First-principles data

According to r²SCAN+rVV10, C14H16N6NiO4S2 in #2 has a formation energy of -0.27 eV atom⁻¹.
According to r²SCAN, Mg2YGe in #123 has a dip position in the reflection spectrum of 740 nm and a reflectivity at the dip wavelength of 50 %.
At the r²SCAN level, ordered Hf0.5Ti0.5Ru in #225 shows a N(E_F) with SOC of 0.16 per eV per atom and a cohesive energy with SOC of 6.54 eV atom⁻¹.
According to r²SCAN, Al3Ga2Mg2 in #65 has a L* value of 93, a CIELAB a* of -1, a colour coordinate b* of 0.00 and a chroma in the CIE L*a*b* colour space of 1.
According to r²SCAN+U, V2InCs2F7 in #139 has an E_above_hull of 96 meV per atom and a theoretical density of 4.92 g/cm3.
According to HSE06, MoInK2F6 in #59 has a theoretical minimum direct band gap of 3.54 eV.
At the r²SCAN+U level, Fe4O5F3 in #2 shows a hole mass m_h at 2 degrees from [10−1] of 1.1 m_e, a hole mass m_h at 22 degrees from [110] of 3.5 m_e and a hole mass m_h at 19 degrees from [1−10] of 9.8 m_e.
At the r²SCAN level, CrAuS2 in #160 shows a theoretical rate of change of the minimum vertical gap with the natural logarithm of volume of -0.91 eV, a normalized volume derivative of the magnetic moment, (V/M)(dM/dV) of 0.50 and a bulk modulus of elasticity of 88.5 GPa.
At the r²SCAN+U level, CoPO4 in #14 shows a 3d-projected electron count per Co site in the occupied bands of 6.8, an occupied Co 3d band centre relative to the VBM of -4.47 eV, a 3p-projected electron count per P site in the occupied bands of 1.0, an occupied P 3p band centre relative to the VBM of -5.09 eV, a 2p-projected electron count per O site in the occupied bands of 5.0 and an occupied O 2p band centre relative to the VBM of -2.89 eV.
According to HSE06, Na5TaO5 in C2/c has a theoretical band gap E_g of 4.12 eV.
At the r²SCAN+rVV10 level, YPS4 in #2 shows a formation energy of -1.22 eV atom⁻¹.
According to r²SCAN+rVV10, SrAsS3 in #14 has an average Bader charge of Sr of 1.58 e, an average Bader charge of As of 0.92 e and an average Bader charge of S of -0.83 e.
At the r²SCAN+rVV10 level, BaGd2Se4 in Pnma shows a net magnetization of 0.50 Bohr magnetons per atom.
At the r²SCAN+rVV10 level, C22H16O2 in #7 shows a volume of 9.4 Å3/atom.
At the r²SCAN+rVV10 level, CdTbRbTe3 in #63 shows a bulk modulus divided by modulus of rigidity of 1.67, a longitudinal elastic wave velocity (v_l) of 2.64 km/s, a transverse acoustic velocity of 1.53 km/s, an average sound velocity of 1.69 km/s, a Debye temperature T_D of 154 K and a κ_min of 0.30 W/m·K.
According to r²SCAN+rVV10, C10H4F2O2S in Pnma has an electric field gradient V_zz at O of 17.2 ×10²¹ V/m², a η of the EFG at O of 0.76, an absolute value of the nuclear quadrupole coupling constant of oxygen of 10.7 MHz, a highest O NQR frequency of 2.93 MHz, an electric field gradient V_zz at S of 17.3 ×10²¹ V/m² and a η of the EFG at S of 0.69.